| Crystal | Case | Functional | Remark | Result |
|---|---|---|---|---|
| methylated amorphous SiO₂ with 2.8 × 10¹⁴ Si-CH₃/cm² and 1.4 × 10¹⁴ OH/cm² (SiOCH model) | reaction C4H10O3P* + H2O → BuPO3H2 + OH* at a full inhibitor layer of butylphosphonic acid (bound by BuPO3H2 + OH* → PC4H10O3* + H2O; 0.7 per nm²), 1.45 nm² cell, gas at 10 Pa | transition-state theory on r2SCAN+rVV10 | this method missed its lab check on layers' densities and losses; one patch of a glass that a learned potential made; the adsorbed product is no minimum; the products lie above the transition state; the saddle covers only an earlier part of the step; the slab may have a lower form | log10 of the net rate per site in s⁻¹, ignoring competing reactions (150 °C) -1.1; log10 of the net rate per site in s⁻¹, ignoring competing reactions (250 °C) -0.7; log10 of the net rate per site in s⁻¹, ignoring competing reactions (350 °C) -0.5; log10 of the net rate per site in s⁻¹, ignoring competing reactions (450 °C) -0.3 |
| amorphous Al₂O₃ film surface with an areal OH density of 7.2/nm² | reaction MoF6 → MoF5* + F* at a full inhibitor layer of butylphosphonic acid (bound by BuPO3H2 + OH* → PC4H10O3* + H2O; 5.4 per nm²), 1.11 nm² cell, gas at 10 Pa | transition-state theory on rev-vdW-DF2//r2SCAN+rVV10 | not checked against measurements; from a constrained structure, not a true saddle; one patch of a glass that a learned potential made; the final products' energy is unknown; the reference layer relaxed to a lower form; the slab has a lower form; with estimated vibrations | log10 of the net rate per site in s⁻¹, ignoring competing reactions (250 °C) -57.3; log10 of the net rate per site in s⁻¹, ignoring competing reactions (400 °C) -44.8; log10 of the net rate per site in s⁻¹, ignoring competing reactions (550 °C) -36.8 |
| amorphous HfO₂ film surface with an areal OH density of 6.7/nm² | reaction [C2H3O2]* + Hf(OtBu)4 → OtBu* + [C2H3O2]Hf(OtBu)3* (Hf(OtBu)4 = tetrakis(tert-butoxo)hafnium) at a full inhibitor layer of acetic acid (bound by AcOH + OH* → C2H3O2* + H2O; 6.7 per nm²), 1.19 nm² cell, gas at 10 Pa | transition-state theory on optB88-vdW//r2SCAN+rVV10 | not checked against measurements; crowded by its periodic images; from a constrained structure, not a true saddle; one patch of a glass that a learned potential made; other bonds change too; the product can fall back, so it assumes a further step that takes 1 s; with estimated vibrations | log10 of the net rate per site in s⁻¹, ignoring competing reactions (150 °C) -25.9; log10 of the net rate per site in s⁻¹, ignoring competing reactions (250 °C) -25.0; log10 of the net rate per site in s⁻¹, ignoring competing reactions (350 °C) -24.4 |
| amorphous Si3N4 with 4.3 NH2 and 4.3 NH per nm² | reaction N-H* + HfCl4 → N-HfCl3* + HCl at a full inhibitor layer of hexafluoroacetylacetone (enol) (bound by Hhfac + NH2* → C5HO2F6* + NH3; 1.7 per nm²), 1.16 nm² cell, gas at 10 Pa | transition-state theory on optB88-vdW//r2SCAN+rVV10 | not checked against measurements; its edge-sharing tetrahedra may be unusually reactive; one patch of a glass that a learned potential made; the slab has a lower form; with estimated vibrations | log10 of the net rate per site in s⁻¹, ignoring competing reactions (150 °C) -11.2; log10 of the net rate per site in s⁻¹, ignoring competing reactions (250 °C) -9.4; log10 of the net rate per site in s⁻¹, ignoring competing reactions (350 °C) -8.1 |